Calculated properties

| Crystal | Space group | Method | Result |
|---|---|---|---|
| Sr2FeO3I | Cm | r2SCAN+U | magnetic moment 0.00 μB/atom |
| La3SbSe3 | No. 198 | HSEsol | calculated lowest direct bandgap 1.20 eV; calculated Eg^SOC 1.18 eV; volumetric mass density 6.74 g cm⁻³; energy above the convex hull of competing phases 7 meV/atom |